G0W0@HSE06 run on K₂CdO(O₂) [#9] finished: least direct gap by G0W0 from HSE06 = 4.42 eV, excess of the least direct gap over the band gap by G0W0 from HSE06 = 0.00 eV
r2SCAN run on lithium beryllium oxide (Li₂BeO₂) [#3] finished: formation energy = -2.3 eV per atom
r2SCAN run on strontium thorium selenide (Sr₂ThSe₄) [#55] finished: formation energy = -2.2 eV per atom
PET-MAD, harmonic, on a structure that the potential relaxed and DFT didn't run on In-Ga compound InGa₂ [#166] finished: lowest optical phonon at Γ (negative if imaginary) by a learned potential = 43 cm⁻¹, highest phonon at Γ without the LO shift by a learned potential = 184 cm⁻¹, lowest phonon among the waves that double the cell (negative if imaginary) by a learned potential = 14 cm⁻¹, most imaginary phonon (negative, or 0 if there is none) by a learned potential = 0 cm⁻¹, top of the phonon spectrum by a learned potential = 198 cm⁻¹, mean phonon frequency by a learned potential = 106 cm⁻¹
r2SCAN run on YPt₂B₂C [#139] finished: formation energy = -0.7 eV per atom
HSEsol run on cesium sodium titanium selenide (CsNa₃TiSe₄) [#215] finished: formation energy = -1.3 eV per atom
r2SCAN run on LaO(OH) [#11] finished: shear modulus = 39 GPa, Young's modulus = 103 GPa
HSE06, with r2SCAN's spin-orbit correction and a shift set by hand run on TeS7 [P21/c], light: 450, lifetime: 1, gap: HSE06, bands: semilocal, shift: -0.15 (remark: with an input set by hand) finished: calculated band gap in the cell = 2.39 eV
r2SCAN+rVV10 run on CaBi(PO4)Cl2 [P-1] finished: density = 4.26 g/cm³, energy above competing phases = 62 meV/atom, cohesive energy = 4.82 eV/atom
r2SCAN+U+rVV10 run on CuFe₂O₂F₄ [#136] finished: largest altermagnetic splitting = 0.46 eV, mean altermagnetic splitting = 0.091 eV, lead of the best altermagnetic order over the best other = 13.9 meV per magnetic atom
r2SCAN run on yttrium copper oxide (YCu₃O₆) [#157] finished: volume = 11 Å³ per atom
r2SCAN run on sodium gallium hydride (NaGaH₄) [#63], (001) facet finished: surface energy = 0.1 J/m²
r2SCAN run on Mg₂Zn₂SiN₄ [#61] finished: volume = 12 Å³ per atom
rev-vdW-DF2 run on Cu(SCN)₂ [#2] finished: formation energy = 0.3 eV per atom
r2SCAN run on Ca2CuZnGeAs [P-6m2] finished: formation energy = -0.8 eV per atom
r2SCAN+U+rVV10 run on Fe₃(PO₄)(OH)₆·3H₂O [#160] (remark: the magnetic order is undecided) finished: largest atomic moment = 4.03 μB, magnetisation = 0.23 T, lead of parallel spins over the best other order = -88 meV per magnetic atom